DFT results

reaction Mo(N(CH3)2)4(g) + 4 N2H4(g) → Mo(s) + 8 HCN(g) + 16 H2(g) + 2 N2(g) by r2SCAN+rVV10//rev-vdW-DF2 (remark: this method missed its lab check, putting depositions too far uphill) → reaction energy (electronic) 14.23 eV, Gibbs free energy of reaction at 200 °C and 1 bar partial pressure of each gas -3.27 eV, Gibbs free energy of reaction at 300 °C and 1 bar partial pressure of each gas -6.08 eV, Gibbs free energy of reaction at 400 °C and 1 bar partial pressure of each gas -8.93 eV
reaction Ni(iPr-dad)2(g) + 2 (CH3)3CNH2(g) → Ni(s) + 6 CH3CH(CH3)NCH2(g), iPr-dad: 1,4-diisopropyl-1,4-diazabutadiene by rev-vdW-DF2 (remark: this method missed its lab check, putting depositions too far uphill) → reaction energy (electronic) 4.09 eV, Gibbs free energy of reaction at 200 °C and 1 bar partial pressure of each gas 0.89 eV, Gibbs free energy of reaction at 300 °C and 1 bar partial pressure of each gas 0.30 eV, Gibbs free energy of reaction at 400 °C and 1 bar partial pressure of each gas -0.28 eV